Task: estimate the r2SCAN+rVV10 result for the 180° polarization domain wall on (21-30) in wurtzite-structure AlN (IDB* wall with one kink per 2.5 unit cells, moving by kink propagation, -3% biaxial strain in the basal plane) (remark: not checked against measurements; small changes of the gap are unreliable).
Answer: theoretical VBM–CBM gap (of a single domain, on the supercell's k-mesh) 5.3 eV, theoretical VBM–CBM gap (with the walls, on the supercell's k-mesh) 5.3 eV, VBM shift relative to a single domain -0.03 eV and conduction band edge energy referenced to the single-domain conduction band edge -0.01 eV